At the MACE-MPA-0+D3(BJ) (machine-learned potential) level, KLiO [No. 216] shows a formation energy of -1.23 eV atom⁻¹. At the RPA@PBEsol level, TiCrNiAl [F-43m] (remark: doubtful: it includes the strain energy of another functional's geometry) shows a formation energy of -0.20 eV atom⁻¹. According to SCAN, TiPtCu2 [No. 139] (remark: doubtful: it includes the strain energy of another functional's geometry) has a formation energy of -0.56 eV atom⁻¹. At the GGA-PBEsol level, K3Na3Sb2AsH3 [No. 146] shows a formation energy of -0.29 eV atom⁻¹. According to PET-OMat-S (machine-learned potential), Zr4GeSn3 [No. 215] has a formation energy of 0.52 eV atom⁻¹. At the optB88-vdW level, Ta2Hf2GeSi [P4mm] shows a formation energy of -0.20 eV atom⁻¹. According to TM, CoPS [No. 31] has a formation energy of -0.64 eV atom⁻¹. At the r²SCAN+SOC level, ScPt2Ga4 [R-3m] shows a formation energy of -0.79 eV atom⁻¹. At the MS2 level, Ga5Al2SbAs6 [No. 160] (remark: doubtful: it includes the strain energy of another functional's geometry) shows a formation energy of -0.37 eV atom⁻¹. According to PBEsol+D3, InBiO4 [No. 63] (remark: doubtful: it includes the strain energy of another functional's geometry) has a formation energy of -1.03 eV atom⁻¹. At the GGA-PBEsol level, AuIrS2 [No. 166] shows a formation energy of -0.36 eV atom⁻¹. At the r²SCAN+SOC level, YSc2In3Se6 [C2/m] shows a formation energy of -1.41 eV atom⁻¹.